First-principles data

| Compound | Symmetry | Method | Remark | Formation energy [eV per atom] |
|---|---|---|---|---|
| barium lead niobium oxide (BaPb2Nb2O8) | R3m | HSE06 | - | -2.35 |
| C5H8Te3 | C2/c | LDA | doubtful: it includes the strain energy of another functional's geometry | 0.12 |